Calculated properties

PdSeS [P2_1/c], bromine substitutional on sulfur (Br_S), on 1 of 8 sublattice sites; rVV10; lattice constant a 5.808 Å; cell length b 5.915 Å; c-axis length 7.398 Å; average bond length at the dopant site (3 nearest neighbors) 2.702 Å; volumetric strain based on volume per atom -0.934 %
rocksalt TiN [Fm-3m], oxygen substitutional on nitrogen (O_N), on 1 of 16 sublattice sites; GGA-PBEsol; lattice constant a 4.209 Å; average bond length at the dopant site (6 nearest neighbors) 2.196 Å; volumetric strain based on volume per atom 0.310 %